DFT results

With r²SCAN+rVV10, we obtain for one CO molecule in As2Se3 in non-crystalline form (saddle point at a single cell's diffusion bottleneck, whose center is 2.23 Å from the closest atom of the guest-free glass, closest contact d(C–Se) = 3.00 Å) (remark: a learned potential made the glass; a lower path may be missing) a maximum guest harmonic frequency in the frozen-host approximation of 2120 1/cm, a 2nd largest harmonic wavenumber of the guest species with the host immobilized of 200 1/cm, a 3rd highest guest harmonic frequency in the frozen-host approximation of 170 1/cm, a 4th highest harmonic frequency of the guest (host atoms fixed) of 150 1/cm and a 5th highest harmonic frequency of the guest (host atoms fixed) of 120 1/cm.
With r²SCAN+rVV10, we obtain for the reaction W(CO)6 → W(CO)5* + CO (neutral ligand's displacement) on hydroxylated monoclinic HfO2(-111) surface with terminal and bridging OH densities of 2.3 and 2.3 nm⁻², respectively (cell cross-section 1.31 nm² parallel to the surface) a new W-O bond length in the product of 2.32 Å.
With r2SCAN meta-GGA, we obtain for an O atom (bonded to 2 In, 1 Ga and 1 Zn; 2.96 Å from the defect) at an O vacancy with one H 3.6 Å away (charge -1; as H on metal; the missing O was bonded to 2 In, 1 Ga and 1 Zn; the metals nearest to the vacant site are Zn at 1.8 Å, In at 1.8 Å, Zn at 2.5 Å, In at 2.7 Å and In at 3.5 Å) in non-crystalline In–Ga–Zn oxide with [In]:[Ga]:[Zn] = 4:1:1 (remark: such values missed their lab check; a learned potential made the glass; it may ionize in a larger cell; metals trap two of the electrons, and in HSE06 such forms are almost never as stable as charge +1) a ¹⁷O quadrupole coupling C_Q (eQV_zz/h) of 2.54 MHz and a quadrupole asymmetry parameter η of 0.83.
With RPBE//rev-vdW-DF2, we obtain for CHOH on Ru(10-15) with 0.6 p-cymene nm⁻² preadsorbed (1.69 nm² cell, cymene: p-cymene) (remark: the same calculation in rev-vdW-DF2 missed its lab check on clean surfaces; the search may have missed a lower arrangement of the layer) a formation energy taking CH4(g), H2O(g) and H2(g) as reference states of 1.43 eV.